First-principles data

Compound  Space group  System  Method  Result
MgZnGa2Al2O8  Imm2  -0.5% biaxial strain in the (001) plane  mTASK  optical transition energy (median) 14.46 eV
4H-ZnS  P63mc  +0.5% biaxial strain in the (11-20) plane  PBEsol  optical transition energy (median) 6.133 eV; strain-induced change in total energy 0.350 meV/atom; mean in-plane normal stress in the tension-positive convention 0.694 GPa